Calculated properties

## Al(N(CH3)2)3 adsorbed on Al-terminated RuAl(100) precovered with 1.9 (EtCp) per nm², 1.61 nm² cell
r²SCAN+rVV10//rev-vdW-DF2 results
remark: the layer has a lower arrangement that the search missed; the search may have missed a lower arrangement of the layer; a rough estimate, and no saddle
energy to press the molecule through the layer, relative to the gas: 0.66 eV

## amorphous Zr$_{41}$Si$_{11}$N$_{48}$ with one Zr atom replaced by Ga, mean over sites
PBEsol on r²SCAN geometries results
remark: not checked against measurements; a learned potential made the glass
substitution energy (against bulk Ga and bulk Zr): 3.22 eV

## Si-I, (Au$_{Si}$ + S$_{Si}$) complex, charge +1, spin 1, about C3v symmetry, nucleus: Au with 3 Si at 2.40 Å and 1 S at 2.71 Å, part of the defect and with the most spin
DD-PBE0 on HSE06 geometries results
remark: the ground state is unsure
net spin on the atom (in its Voronoi cell): 0.359 electrons

## alpha-Al$_2$O$_3$, (Ge$_{Al}$ + Zr$_{Al}$) complex, in its lowest form at each charge
hybrid DFT (HSE06) results
remark: the supercell may bias an open shell's anisotropy; not checked against measurements
lowest principal value of the elastic dipole (positive if it expands the crystal) (charge -1, Fermi level at the valence band top): 19.4 eV
middle principal value of the elastic dipole (positive if it expands the crystal) (charge -1, Fermi level at the valence band top): 48.8 eV
highest principal value of the elastic dipole (positive if it expands the crystal) (charge -1, Fermi level at the valence band top): 48.8 eV

## 3C-SiC [F-43m], Cr on C's site, charge +1, 3 unpaired electrons, Cr relaxed off the site, like an interstitial beside a vacancy
PBEsol (partly with r²SCAN force constants) + T-matrix results
remark: not checked against measurements; the defect's scattering is probably a little low; a charged defect's resonance can depend on the cell's size; leaves out scattering by the defect's spin or reorientation
lowest resonant phonon-scattering frequency (sharp or broad, from the scattering phase shifts): 3.0 THz

## amorphous In-Ga-Zn oxide (In:Ga:Zn = 1:3:2), Zn atom (bonded to 4 O; 3.90 Å from the defect) at an O vacancy with one H 3.9 Å away (charge -1; as H on metal; the missing O was bonded to 1 Ga and 3 Zn; the metals nearest to the vacant site are Ga at 1.6 Å, Zn at 1.6 Å, Ga at 2.0 Å, Ga at 3.2 Å and Ga at 3.3 Å)
LAK on r²SCAN geometries results
remark: such values missed their lab check; a learned potential made the glass; it may ionize in a larger cell; metals trap two of the electrons, and in HSE06 such forms are almost never as stable as charge +1
quadrupole coupling C_Q of ⁶⁷Zn: 24.9 MHz

## NiAl [No. 221], Mo randomly substituted for Ni, 11.8 per 100 lattice sites, or 24% of the Ni sites
LDA on PBEsol geometries results
density of states at the Fermi level: 0.47 states/(eV atom)

## interstitial Ag in phosphosilicate glass, one P to every eight Si, mean over cells' lowest sites
r²SCAN+rVV10 on r²SCAN geometries results
remark: not checked against measurements; the glass is a bond-switching model; charge or spin leaves the guest in some cells; inside a band
transition level above valence band (+2/+1): -0.79 eV

## amorphous gallium-zinc oxide (5:1 Ga:Zn), Ga atom (with a share of the trapped electrons; neighbours O at 1.87, 1.90 and 1.91 Å; nearest metal Ga at 2.65 Å; 1.56 Å from the defect) at an O vacancy (charge 0; the missing O was bonded to 3 Ga; nearest metals Ga at 1.5 Å, Ga at 1.6 Å, Ga at 2.2 Å, Ga at 3.1 Å and Zn at 3.5 Å)
LAK ΔSCF on r²SCAN geometries results
remark: not checked against measurements; a learned potential made the glass
core-level Ga 2p binding-energy shift (relative to its element's mean in the defect-free film): -1.02 eV

## SiH$_4$* + Cl* → SiH$_3$* + HCl* on Si-terminated Mo$_3$Si(110) with a Cl precoverage of 8.9 per nm², 1.35 nm² cell
harmonic transition-state theory on optB88-vdW//rev-vdW-DF2 results
remark: the same calculation in rev-vdW-DF2 missed its lab check on clean surfaces' barriers; the layer rearranges into a higher form than its reference, and a lower one may exist
log10 of the forward rate constant in s⁻¹ (200 °C, per site at unit coverages): -12.8
log10 of the forward rate constant in s⁻¹ (300 °C, per site at unit coverages): -8.8
log10 of the forward rate constant in s⁻¹ (400 °C, per site at unit coverages): -6.0
log10 of the backward rate constant in s⁻¹ (300 °C, per site at unit coverages): -3.5

## Si0.5Ge0.5(100)-(2×1), with one Cl on each dimer atom, surface Si atom (bonded to Cl and 2 Ge, and to N of the adsorbate; 1.9 Å below the adsorbate-free surface's top heavy atom) beside reacted NF3 (split into FN (on Ge and Si), F (on Si) and F (on Ge)), coverage 0.82 per nm²
r²SCAN ΔSCF on r²SCAN+rVV10 geometries results
remark: one random arrangement of the alloy; other products may be lower
core-level Si 2p3/2 binding energy (from the vacuum level of the adsorbate-free surface, calibrated to one measured line): 106.46 eV
core-level Si 2p3/2 binding-energy shift (relative to the substrate's own line): 1.15 eV
initial-state part of the Si 2p3/2 shift (relative to the substrate's own line): 0.65 eV
final-state (screening) part of the Si 2p3/2 shift (relative to the substrate's own line): 0.50 eV

## hydroxylated wurtzite ZnO(0001) surface with 5.6 OH per nm² in bridge sites, reacted SiHCl3 (split into Cl2HSi (on O) and Cl (on Zn)), coverage 0.92 per nm²
r²SCAN on r²SCAN+rVV10 geometries results
remark: the slab has an unscreened polarization field; other products may be lower
shift of the vacuum level by the adsorbate (relative to the adsorbate-free surface): 1.69 eV